Calculated properties

* tetragonal La5Co2Ga intermetallic (space group No. 140): DFT-r2SCAN electrons per atom (filled shells, Ga 4s) 1.2, band centre from the Fermi level (filled shells, Ga 4s) -5.80 eV, electrons per atom (filled shells, Ga 4p) 2.2, band centre from the Fermi level (filled shells, Ga 4p) -1.14 eV
* WMo2Fe (space group Cmm2): DFT-r2SCAN electrons per atom (filled shells, W 5d) 5.0, band centre from the Fermi level (filled shells, W 5d) -3.05 eV, electrons per atom (filled shells, Mo 4d) 5.2, band centre from the Fermi level (filled shells, Mo 4d) -2.94 eV, electrons per atom (filled shells, Fe 3d) 6.6, band centre from the Fermi level (filled shells, Fe 3d) -2.80 eV
* Ni2Cu8Zn (space group C2/m): DFT-r2SCAN electrons per atom (filled shells, Ni 3d) 9.0, band centre from the Fermi level (filled shells, Ni 3d) -1.46 eV, electrons per atom (filled shells, Cu 3d) 9.8, band centre from the Fermi level (filled shells, Cu 3d) -3.09 eV, electrons per atom (filled shells, Zn 3d) 10, band centre from the Fermi level (filled shells, Zn 3d) -7.59 eV
* TlCeCdBr6 (space group P-31c): r²SCAN+U electrons per atom (filled shells, Cd 4d) 10, band centre from the valence band top (filled shells, Cd 4d) -8.07 eV, electrons per atom (filled shells, Br 4p) 5.5, band centre from the valence band top (filled shells, Br 4p) -2.24 eV
* orthorhombic Rh5Pd intermetallic (space group No. 65): DFT-r2SCAN electrons per atom (filled shells, Rh 4d) 8.1, band centre from the Fermi level (filled shells, Rh 4d) -3.02 eV, electrons per atom (filled shells, Pd 4d) 9.1, band centre from the Fermi level (filled shells, Pd 4d) -3.59 eV
* orthorhombic Pd3P (palladium phosphide) (space group No. 62): DFT-r2SCAN electrons per atom (filled shells, Pd 4d) 9.2, band centre from the Fermi level (filled shells, Pd 4d) -3.32 eV, electrons per atom (filled shells, P 3p) 3.4, band centre from the Fermi level (filled shells, P 3p) -5.73 eV
* orthorhombic Sr2ZnBi2 intermetallic (space group No. 57): r²SCAN+rVV10 electrons per atom (filled shells, Zn 3d) 10, band centre from the valence band top (filled shells, Zn 3d) -7.86 eV, electrons per atom (filled shells, Bi 6s) 1.8, band centre from the valence band top (filled shells, Bi 6s) -10.87 eV, electrons per atom (filled shells, Bi 6p) 4.7, band centre from the valence band top (filled shells, Bi 6p) -2.06 eV
* orthorhombic Sc6NiGa5 intermetallic (space group No. 65): DFT-r2SCAN electrons per atom (filled shells, Ga 4p) 2.5, band centre from the Fermi level (filled shells, Ga 4p) -2.63 eV
* HfZr9In2 (space group P4/mmm): DFT-r2SCAN electrons per atom (filled shells, Hf 5d) 2.9, band centre from the Fermi level (filled shells, Hf 5d) -1.45 eV, electrons per atom (filled shells, Zr 4d) 3.1, band centre from the Fermi level (filled shells, Zr 4d) -1.42 eV, electrons per atom (filled shells, In 5s) 1.1, band centre from the Fermi level (filled shells, In 5s) -6.27 eV
* La2ScRhO6 (space group P21/c): DFT-r2SCAN electrons per atom (filled shells, Rh 4d) 7.3, band centre from the valence band top (filled shells, Rh 4d) -2.32 eV, electrons per atom (filled shells, O 2p) 4.8, band centre from the valence band top (filled shells, O 2p) -3.45 eV
* SrMg2ReN4 (space group Pmn21): DFT-r2SCAN electrons per atom (filled shells, Re 5d) 4.5, band centre from the valence band top (filled shells, Re 5d) -6.19 eV, electrons per atom (filled shells, N 2p) 4.5, band centre from the valence band top (filled shells, N 2p) -4.80 eV
* C13H13NO4 (space group P-1): r²SCAN+rVV10 electrons per atom (filled shells, C 2p) 2.7, band centre from the valence band top (filled shells, C 2p) -5.48 eV, electrons per atom (filled shells, H 1s) 0.6, band centre from the valence band top (filled shells, H 1s) -6.56 eV, electrons per atom (filled shells, O 2p) 4.7, band centre from the valence band top (filled shells, O 2p) -4.24 eV